Computed values

In2Sn5 (R-3m) was studied in r²SCAN, where its indium 5s occupation number per atom equals 1.4, its barycentre of the filled part of the In 5s band referenced to the Fermi energy equals -4.42 eV, its indium 5p occupation number per atom equals 1.6, its barycentre of the filled part of the In 5p band referenced to the Fermi energy equals -4.00 eV, its tin 5s occupation number per atom equals 1.7 and its barycentre of the filled part of the Sn 5s band referenced to the Fermi energy equals -6.49 eV.

Cu13Al3 (Amm2) was studied in r²SCAN, where its copper 3d occupation number per atom equals 9.8, its barycentre of the filled part of the Cu 3d band referenced to the Fermi energy equals -3.36 eV, its aluminum 3p occupation number per atom equals 2.8 and its barycentre of the filled part of the Al 3p band referenced to the Fermi energy equals -4.24 eV.